Calculated properties

- ScWB4 (space group #71), (102)-oriented surface: r2SCAN work function 4.13 eV
- AgCu2AsTe4 (space group #121): r2SCANh theoretical band gap 0.00 eV
- BiInSe3 (space group #160): vdW-DF3-opt2 magnetic moment 0.00 μB/atom
- ErFe4Ge2 (space group #58): r2SCAN bulk modulus 124 GPa